According to scalar-relativistic PBE0, an isolated pair of neutral Cr and Au atoms (lowest electronic state found, relative to the separate atoms) (remark: not checked against measurements) has a V(r = 1.3 Å) of 41.55 eV, a V(r = 1.4 Å) of 27.04 eV, a V(r = 1.5 Å) of 17.02 eV, a V(r = 1.6 Å) of 10.43 eV, a V(r = 1.8 Å) of 3.126 eV and a V(r = 2 Å) of -0.136 eV.